Computed values

fluorinated monoclinic HfO2(-111), with 18.3 F per nm², recoil ejection of HfF from the surface, kick 25° from the outward normal at a random open azimuth to the group HfF as a whole, which has 3 Hf-O and 4 Hf-F bonds to the surface and whose Hf lies 1.78 Å below the highest atom, 1.31 nm² cell at 0 K, one trajectory after a recoil of 13.0 eV, the departing fragment being the kicked atoms with any ligands that hung on them, less any that have broken away
functional: r2SCAN molecular dynamics
remark: may be off, as the trajectory didn't conserve energy well
restoring force acting on the outgoing fragment, t = 183.6 fs: 0.61 eV/Å
restoring force acting on the outgoing fragment, t = 226.28 fs: 2.24 eV/Å
restoring force acting on the outgoing fragment, t = 308.32 fs: -0.03 eV/Å
restoring force acting on the outgoing fragment, t = 386.67 fs: 3.74 eV/Å